Simulation summary

β-gallia (space group C2/m, #12), pair made of iron substituting for gallium and sulfur substituting for oxygen, charge +2, spin 5/2, on the O site with 3 Ga at a mean 1.91 Å and the Ga site with 6 O at a mean 2.00 Å, about C1 symmetry, nucleus: O with 3 Ga at 1.88 to 2.13 Å and 1 Fe at 2.02 Å, 2.02 Å from the atom with the most spin by HSE06 → atomic p spin population ρ$_p$ (PAW sphere) 0.078 electrons
monoclinic hafnium dioxide (space group P2$_1$/c, #14), pair made of carbon substituting for oxygen and titanium substituting for hafnium, charge -1, spin 1/2, on the O site with 4 Hf at a mean 2.20 Å, about C1 symmetry, nucleus: O with 3 Hf at 2.04 to 2.15 Å, 2.93 Å from the atom with the most spin by HSE06 (remark: this charge is never the stable one) → atomic p spin population ρ$_p$ (PAW sphere) 0.019 electrons
bixbyite yttrium(III) oxide, chlorine substituting for oxygen, charge 0, spin 1/2, about C1 symmetry, nucleus: O with 4 Y at 2.23 to 2.29 Å, 3.87 Å from the atom with the most spin by HSE06 → atomic p spin population ρ$_p$ (PAW sphere) 0.010 electrons
ordered Hf$_{0.5}$Zr$_{0.5}$O$_2$ (space group Pc, #7), pair made of strontium substituting for hafnium and yttrium substituting for hafnium, polar orthorhombic phase, Hf and Zr in alternate (001) planes, charge 0, spin 1/2, about C1 symmetry, nucleus: O with 2 Zr at 2.07 to 2.26 Å, 1 Hf at 2.15 Å and 1 O at 2.30 Å, 2.3 Å from the atom with the most spin by HSE06 (remark: a lower, rearranged state exists) → atomic p spin population ρ$_p$ (PAW sphere) 0.221 electrons
α-aluminium oxide (space group R$\bar{3}$c, #167), pair made of calcium substituting for aluminum and fluorine substituting for oxygen, charge +2, spin 1, about C1 symmetry, nucleus: O with 4 Al at 1.88 to 2.13 Å and 1 O at 2.14 Å, 7.11 Å from the atom with the most spin by HSE06 → atomic p spin population ρ$_p$ (PAW sphere) 0.412 electrons
anatase titanium(IV) oxide (space group I4$_1$/amd, #141), pair made of aluminum substituting for titanium and yttrium substituting for titanium, charge -1, spin 1/2, about Cs symmetry, nucleus: O with 1 Al at 2.03 Å, 1 Ti at 2.16 Å and 1 Y at 2.34 Å, with the most spin by HSE06 (remark: this charge is never the stable one) → atomic p spin population ρ$_p$ (PAW sphere) 0.710 electrons
A-lanthanum(III) oxide, pair made of hafnium substituting for lanthanum and nitrogen substituting for oxygen, charge +1, spin 1/2, on the O site with 6 La at a mean 2.73 Å, about C1 symmetry, nucleus: O with 4 La at 2.36 to 2.48 Å, 4.88 Å from the atom with the most spin by HSE06 (remark: this charge is never the stable one) → atomic p spin population ρ$_p$ (PAW sphere) 0.010 electrons
α-quartz GeO2 (space group P3121), N on O's site next to interstitial H, charge +1, spin 1/2, about C1 symmetry, nucleus: N with 1 H at 1.04 Å and 2 Ge at 1.91 to 1.92 Å, part of the defect and with the most spin by HSE06 → atomic p spin population ρ$_p$ (PAW sphere) 0.596 electrons
α-quartz silicon(IV) oxide (space group P3$_2$21, #154), pair made of nitrogen substituting for oxygen and a lithium interstitial defect, charge -1, spin 1/2, about C1 symmetry, nucleus: O with 2 Si at 1.60 to 1.66 Å, 1.66 Å from the atom with the most spin by HSE06 (remark: this charge is never the stable one) → atomic p spin population ρ$_p$ (PAW sphere) 0.013 electrons
wurtzite aluminium nitride (space group P6$_3$mc, #186), potassium substituting for aluminum, charge +1, spin 3/2, about C3v symmetry, nucleus: N with 3 Al at 1.89 to 1.91 Å and 1 K at 2.33 Å, with the most spin, mean of 3 alike by HSE06 (remark: a state with opposed spins is lower; the ground state is unsure) → atomic p spin population ρ$_p$ (PAW sphere) 0.523 electrons
cubic boron nitride, iron substituting for boron, charge -1, spin 2, about D2d symmetry, nucleus: N with 4 B at 1.56 to 1.59 Å, 3.0 Å from the atom with the most spin, mean of 8 alike by HSE06 → atomic p spin population ρ$_p$ (PAW sphere) 0.003 electrons
monoclinic zirconium oxide (space group P2$_1$/c, #14), pair made of calcium substituting for zirconium and nitrogen substituting for oxygen, charge +2, spin 1/2, on the O site with 3 Zr at a mean 2.09 Å, about C1 symmetry, nucleus: O with 1 N at 1.33 Å, 2 Zr at 2.22 to 2.49 Å and 1 Ca at 2.30 Å, 1.33 Å from the atom with the most spin by HSE06 → atomic p spin population ρ$_p$ (PAW sphere) 0.135 electrons
tetragonal strontium titanium oxide, vanadium substituting for titanium, charge 0, spin 1/2, about C1 symmetry, nucleus: O with 1 V at 1.75 Å, 1 Ti at 2.19 Å and 2 Sr at 2.70 to 2.73 Å, 1.75 Å from the atom with the most spin by HSE06 (remark: some of the distortion may be the host's own) → atomic p spin population ρ$_p$ (PAW sphere) -0.047 electrons
wurtzite gallium mononitride (space group P6$_3$mc, #186), pair made of calcium substituting for gallium and scandium substituting for gallium, charge 0, spin 1/2, about C1 symmetry, nucleus: N with 3 Ga at 1.96 to 1.99 Å and 1 Ca at 2.25 Å, with the most spin by HSE06 → atomic p spin population ρ$_p$ (PAW sphere) 0.508 electrons
hafnon (hafnium(IV) silicate), pair made of a silicon antisite on the hafnium site and a hafnium-site vacancy, charge 0, spin 1, about C1 symmetry, nucleus: O with 1 Si at 1.62 Å and 2 Hf at 2.12 to 2.34 Å, 5.22 Å from the atom with the most spin by HSE06 → atomic p spin population ρ$_p$ (PAW sphere) 0.025 electrons